Simulation summary

At the r2SCAN+rVV10 level, ZrIr3 (111) (Pm-3m)/Mg2Sn (111) (Fm-3m) (remark: this method failed a lab check: work of separation) shows a work of separation of 2.25 J/m².

According to a dielectric-dependent hybrid with spin–orbit coupling, a PbSnO3/K0.5Na0.5SbO3 heterostructure on a (001) KTaO3 substrate has a hole barrier from the first layer into the second of 0.932 eV, a calculated first layer's gap of 3.18 eV and a calculated second layer's gap of 1.95 eV.

At the r2SCAN+rVV10 level, Sb2Te (0001) (P-3m1)/CaHCl (001) (P4/nmm) shows a shortest distance across of 3.64 Å and an interface dipole of 0.210 eV.

According to r2SCAN+rVV10, Au (111) (Fm-3m)/SrCaGe (100) (Pnma) has a shortest distance across of 2.38 Å and an interface dipole of 2.93 eV.

According to r2SCAN+rVV10 with HSE06 band edges, P63mc CdSe(0001)A on P-3m1 CaMg2As2(0001) has a valence offset (film less substrate) of -1.01 eV and a conduction offset (film less substrate) of -1.40 eV.

At the r2SCAN+rVV10 with HSE06 band edges level, SrO (100) (Fm-3m) with a GeSb2Te4 (0001) (R-3m) overlayer shows a valence offset (film less substrate) of 0.809 eV and a conduction offset (film less substrate) of -3.74 eV.

According to r2SCAN+rVV10, I41/a HfGeO4(001) on C2/c ZnSiO3(110) has a work of separation of 0.906 J/m², a shortest distance across of 1.98 Å and an interface dipole of 0.0293 eV.

At the r2SCAN+rVV10 level, Cmcm BaPd(010) on I4122 CdAs2(110) (remark: this method failed a lab check: work of separation) shows a work of separation of 1.44 J/m².